Simulation summary

When an O atom (of a hydroxyl; neighbours Ga at 1.85 Å (which has 4 O), In at 2.21 Å (5 O); H at 0.967 Å; 0.97 Å from the defect) at interstitial H (charge +1; as a hydroxyl; nearest metals Ga at 2.5 Å, In at 2.7 Å, Zn at 3.0 Å, In at 3.2 Å and Ga at 3.6 Å) in amorphous InGaZnO4 (cooled at 270 K/ps) (1 eV broadening, energy scale calibrated to ZnO's measured peak) is calculated with r²SCAN with a full core hole (remark: not checked against measurements; a learned potential made the glass), the peak cross-section of the O K-edge absorption (1st of 2 peaks) is 1.23 Mb and the peak cross-section of the O K-edge absorption (2nd of 2 peaks) is 1.05 Mb.
We ran DD-PBE0 on HSE06 geometries on As on Si's site next to interstitial C in 4H-SiC [P63mc] (4H polytype, charge 0, spin 1/2, on the hexagonal site of Si, about Cs symmetry, nucleus: Si with 5 C at 1.91 to 2.10 Å, 1.98 Å from the atom with the most spin) and found that its net spin on the atom (in its Voronoi cell) is 0.000 electrons.
We ran RPBE at r²SCAN's lattice on N on O's site in alpha-Al2O3 [R-3c] (charge +2, C1 symmetry) and found that its bond length N-O (at the defect) is 1.502 Å.
When F at the (10-12)[1-210] symmetric tilt grain boundary in hcp Ru (one solute atom per 0.69 nm²) is calculated with RPBE (remark: only its sign in r2SCAN was checked against measurements), the Rice-Wang change in the work of separation per solute atom (negative if embrittling) (solute at its most stable site on either fracture surface) is -4.43 eV.